DFT results

Task: estimate the PBEsol result for tungsten titanium carbide (WTiC) (space group Cmmm) (on the lattice of HfTiC).
Answer: near-Fermi-level density of states (DOS, window half-width ≈ 0.2 eV) 0.593 states/eV per atom, Drude plasma energy ħω_p averaged over directions 3.665 eV and direction-averaged resistivity scaling figure of merit (ρ<sub>0λ</sub>) 14.91 10⁻¹⁶ Ω m²

Task: estimate the PET-OMat-S (machine-learned potential) result for titanium molybdenum nitride (TiMoN) (space group P3m1).
Answer: B<sub>0</sub> 224 GPa